With RPBE on rescaled PBEsol geometries, we obtain for the (465) surface plane of Ni in Fm-3m (unreconstructed (111) vicinal) (remark: not checked against measurements) a surface energy of 1.9 J/m². As measured, Ni (Fm-3m) has a mean surface energy of 1.81 J/m² (at the melting point).
With RPBE//rev-vdW-DF2, we obtain for the reaction Rh(acac)(cod)* → Rh(acac)* + cod* on Rh(211) precovered with 4.5 Si per nm² (1.78 nm² cell, acac: acetylacetonate, cod: 1,5-cyclooctadiene) (remark: DFT didn't follow the whole path) an activation barrier from the adsorbed reactant of 1.36 eV and an energy of the transition state relative to the gas-phase reactant of 1.16 eV.
With HSE06 (relaxed in HSE06) + transition-state theory with r2SCAN prefactors, we obtain for amorphous indium aluminum zinc oxide (In:Al:Zn = 3:1:2 in atomic ratio) with interstitial hydrogen (mean of the samples) (remark: a learned potential made the glass; the activation energy is too high, to judge by measurements on In-Ga-Zn oxides) a log10 of the defect's diffusivity in cm²/s (charge +1, at 100 °C) of -18.6, a log10 of the defect's diffusivity in cm²/s (charge +1, at 200 °C) of -15.0, a log10 of the defect's diffusivity in cm²/s (charge +1, at 300 °C) of -12.6 and a log10 of the defect's diffusivity in cm²/s (charge +1, at 400 °C) of -11.0.
With PBEsol on rescaled r2SCAN geometries, we obtain for a sulfur interstitial in CoSi in P213 (preferred site, S chemical potential from S2(g)) (remark: not checked against measurements; the small cell strains the interstitial, raising its energy) a solution energy (without zero-point energy) of 5.69 eV and a solution energy (with zero-point energy from r2SCAN) of 5.76 eV.
Calculations on the gas-phase ligand exchange SiH2(OCH3)2 + BH3 → SiH3OCH3 + BH2OCH3 with CCSD(T)//ωB97X-D3(BJ) (remark: not checked against measurements) yield an activation enthalpy at 298 K (from separated reactants, singlet path) of -7.6 kJ/mol.
With r²SCAN, we obtain for an O atom (neighbours Ga at 1.88 Å (which has 3 O), Ga at 1.90 Å (5 O), Zn at 2.04 Å (5 O); 3.01 Å from the defect) at an O vacancy (charge +1; the missing O was bonded to 2 Ga and 1 Zn; nearest metals Ga at 1.9 Å, Zn at 2.2 Å, Ga at 2.7 Å, Ga at 3.1 Å and Ga at 3.3 Å) in amorphous gallium-zinc oxide (2:1 Ga:Zn) (remark: a learned potential made the glass; this form is never the stable one in HSE06) a net s spin on the atom (in its PAW sphere) of 0.005 electrons and a net p spin on the atom (in its PAW sphere) of 0.056 electrons.
Calculations on Ir(EtCp)(cod) adsorbed on Ir(100) (cod: 1,5-cyclooctadiene) with rev-vdW-DF2 yield a shortest bond from adsorbate C to surface Ir of 2.15 Å, a longest C-C bond length within the adsorbate of 1.54 Å and a longest Ir-C bond length within the adsorbate of 2.50 Å.
Calculations on the reaction Si2Cl6* → 2 SiCl3* on Ni-terminated δ-Ni2Si(100) (axes b < a < c) precovered with 1.9 PF3 per nm² (1.05 nm² surface supercell) with RPBE//rev-vdW-DF2 (remark: close to its periodic image, so may depend on the cell's size; only an estimate, as no saddle converged; the reactant is unbound in this method, so this means little) yield an activation barrier from the adsorbed reactant of 1.33 eV.
With rev-vdW-DF2, we obtain for the sublimation 1/2 Zn2(C7H21N2SSi2)2(Me)2(s) → ZnC8H24N2SSi2(g) (C7H21N2SSi2 has SMILES C[S+]([N-][Si](C)(C)C)[N-][Si](C)(C)C) (P21/c molecular crystal with 4 formula units in the primitive unit cell) (remark: this method missed its lab check on differences between like compounds; this functional's sublimation energies depend on the pseudopotentials) a static sublimation energy (no vibrations) of 115.5 kJ/mol and a sublimation enthalpy at 298 K (estimated as the static energy minus 2RT) of 110.5 kJ/mol.
Calculations on an In atom (with a share of the trapped electrons; neighbours O at 2.07, 2.21, 2.34 and 2.47 Å; nearest metal In at 2.72 Å; 2.84 Å from the defect) at interstitial H (charge -1; as a hydroxyl; nearest metals Ga at 2.3 Å, Zn at 2.6 Å, Ga at 2.6 Å, In at 2.8 Å and In at 2.8 Å) in amorphous InGaZnO_x (In/Ga/Zn molar ratio 2/1/3) with r²SCAN (remark: not checked against measurements; a learned potential made the glass; metals trap two of the electrons, and in HSE06 such forms are almost never as stable as charge +1; includes a lasting rearrangement of the glass; without the cell's charged background, about 0.2 eV higher per unit of positive charge; with the core hole its sign may differ) yield an initial-state In 1s binding-energy shift (relative to its element's mean in the defect-free film) of 0.38 eV and an initial-state In 1s binding-energy shift (relative to the same atom without the defect) of 0.07 eV.
Calculations on the gas-phase dissociative ionization e⁻ + TeH(NHtBu) → Te(NHtBu)⁺ + H + 2 e⁻ with ωB97M-V//ωB97X-D3(BJ) (remark: not checked against measurements; a ground state's spin is unsure; spin-contaminated) yield a thermochemical threshold energy at 0 K of 10.05 eV.
With r2SCAN ΔSCF, we obtain for a Ti atom (bonded to 6 N at 1.78 to 2.40 Å; bonded to the added N; in the electrode's outer plane) at N on O's site (2.0 Å into the amorphous ZrO2 from the electrode's outer plane) in a stack of a-ZrO2 between two TiN(001) contacts (5.2 extra O/nm²) (remark: atoms' shifts narrowly missed their lab check; one small model of the interface) a core-level Ti 2p3/2 binding energy (from the Fermi level, calibrated to one measured line) of 455.52 eV and a core-level Ti 2p binding-energy shift (relative to the mean line inside the electrode without the defect) of 0.44 eV.
Calculations on an O vacancy near the interface of orthorhombic HfO2(100) on amorphous SiO2 (5.7 Å into the orthorhombic HfO2 from interface 2, at a site bonded to 3 Hf) with HSE06 (remark: one site in one model; this method missed its lab check) yield an effective correlation energy U (charge 0) of 1.27 eV and an effective correlation energy U (charge -1) of -0.06 eV.
With r²SCAN, we obtain for InP:Ca (F-43m, [Ca] = 1.2×10²¹ cm⁻³, 6.25% of the In sublattice) (periodic dopant array, charge state q = 0, cell fixed to the undoped r2SCAN+rVV10 lattice, no SOC) (remark: not checked against measurements) a calculated band gap of the undoped host of 1.076 eV.
Calculations on SiH2Cl2 adsorbed on the clean anatase TiO2(001) surface (intact molecule, surface coverage 0.78 nm^-2) with rev-vdW-DF2//r2SCAN+rVV10 (remark: not checked against measurements; partly dissociated, with a bond stretched by over 18%; the real surface's reconstruction is left out; the surface is metastable, as it has a lower form; at best metastable, as a reacted form is lower in r2SCAN+rVV10) yield an adsorption energy (negative if bound) of -1.63 eV.
Calculations on the gas-phase reaction of Pt(CH3)2(CO) with CH3CH2I giving the oxidative-addition product Pt(C2H5)(CH3)2I(CO) with ωB97M-V//ωB97X-D3(BJ) (remark: this method missed its lab check on activation energies; backside and radical paths weren't searched) yield an activation enthalpy at 298 K (from separated reactants, singlet path) of 35.1 kJ/mol.
Calculations on an In atom (bonded to 5 O; 3.50 Å from the defect) at an O vacancy (charge +2; the missing O was bonded to 3 Ga; nearest metals Ga at 1.9 Å, Ga at 2.1 Å, Ga at 2.4 Å, Ga at 3.1 Å and In at 3.3 Å) in amorphous indium-gallium oxide (1:2 In:Ga) with LAK on r2SCAN geometries (remark: such values missed their lab check, which had only other elements; a learned potential made the glass) yield a quadrupole coupling C_Q of ¹¹⁵In of 208 MHz.
With PBE0-D3(BJ)//ωB97X-D3(BJ), we obtain for the gas-phase dissociative ionization e⁻ + GeH(NMe2) → GeH + NMe2⁺ (rearranged) + 2 e⁻ (remark: not checked against measurements) a thermochemical threshold energy at 0 K of 9.12 eV.
With r2SCAN+rVV10//rev-vdW-DF2, we obtain for the dissociation of adsorbed Mo(C6H6)2 to adsorbed Mo(C6H6) and C6H6 on the Mo(110) surface with NH preadsorbed at a coverage of 9.1 nm⁻² (1.75 nm² surface supercell) (remark: the same calculation in rev-vdW-DF2 missed its lab check on clean surfaces' barriers; the layer has a lower arrangement that the search missed; the barrier may be too high, as the path starts above the reactants' lowest state; the saddle has no imaginary mode on a rigid slab; the clean surface's value is doubtful; DFT didn't follow the whole path; it binds differently on the clean surface) an energy of the transition state less that on the clean surface, both relative to the gas of 1.72 eV.
With r2SCAN+rVV10, we obtain for the reaction Si2H6(g) → SiH3* + SiH3* (dissociative adsorption; SiH3 goes to the In atom and SiH3 to the P atom) at two bonded surface atoms (bare In and bare P) on clean (2×2)-reconstructed InP(111)A surface (surface cell area 1.80 nm²) (remark: not checked against measurements) an adsorption energy before reaction (negative if bound) of -0.40 eV and a reaction energy (from the separated reactants to the product) of -0.51 eV.
With r2SCAN on r2SCAN+rVV10 geometries, we obtain for the reaction Si-O + H2 → Si-H + H-O of one molecule with one Si-O bond in amorphous Si44O66 (SiOₓ, x = 1.5) (for a single 1.66 Å bond selected for its low transition-state energy, attacked Si coordinated by 3 O and 1 Si, leaving O by 2 Si, Si–O–Si angle 121°) (remark: barely checked against measurements; the glass is a bond-switching model; probably about 0.2 eV too low, to judge by coupled cluster on molecules) a transition-state energy (relative to the free gas and the empty glass) of 2.07 eV and an activation barrier (from the molecule's lowest state beside the bond) of 2.05 eV.
Calculations on a C atom (in C6H5CoO; bonded to H, 2 C and Co; one of 5 alike) of the adsorbed product of the step CoCp(CO)2 → Co(C5H5)(CO)* + CO* on bare Pt(111) slab (surface concentration Γ = 0.94 nm⁻²) with r2SCAN ΔSCF on r2SCAN+rVV10 geometries (remark: not checked against measurements; not fully relaxed in its magnetic state; the product may have lower forms) yield a core-level C 1s binding-energy shift (relative to C bonded to H, 2 C and Co in gaseous CoCp(CO)2, after adding the adsorbate-free surface's work function) of -1.02 eV, an initial-state part of the C 1s shift (relative to C bonded to H, 2 C and Co in gaseous CoCp(CO)2, after adding the adsorbate-free surface's work function) of 1.41 eV and a final-state (screening) part of the C 1s shift (relative to C bonded to H, 2 C and Co in gaseous CoCp(CO)2, after adding the adsorbate-free surface's work function) of -2.43 eV.
With r²SCAN, we obtain for a Zn atom (neighbours O at 1.94, 1.99, 2.02 and 2.08 Å; nearest metal Ga at 3.08 Å; 3.8 Å from the defect) at an O vacancy (charge +2; the missing O was bonded to 1 In, 2 Ga and 1 Zn; nearest metals In at 2.0 Å, Ga at 2.0 Å, Zn at 2.2 Å, Ga at 2.4 Å and Ga at 3.4 Å) in amorphous InGaZnO_x (In/Ga/Zn molar ratio 2/3/1) (remark: not checked against measurements; a learned potential made the glass; includes a lasting rearrangement of the glass; without the cell's charged background, about 0.2 eV higher per unit of positive charge; with the core hole its sign may differ) an initial-state Zn 1s binding-energy shift (relative to its element's mean in the defect-free film) of 0.06 eV and an initial-state Zn 1s binding-energy shift (relative to the same atom without the defect) of 0.60 eV.
With RPBE on r2SCAN+rVV10 geometries, we obtain for an MFM capacitor of tetragonal (P4mm) PbZr0.5Ti0.5O3 (001) with its Rh-terminated RhAl(001) top and bottom electrodes shorted (16 cation planes thick, ending in (Zr,Ti)O2 below and PbO above, ordered alloy, CsCl-type RhAl strained to fit the film, abrupt single-domain model, polarized toward the top interface) (remark: the same calculation in HSE06 missed its lab check; the electrode is strained by up to 5.2%) an electron barrier (interface that the polarization points away from) of 1.33 eV, an electron barrier (interface that the polarization points toward) of 0.87 eV, a hole barrier (interface that the polarization points away from) of 1.16 eV and a hole barrier (interface that the polarization points toward) of 1.63 eV.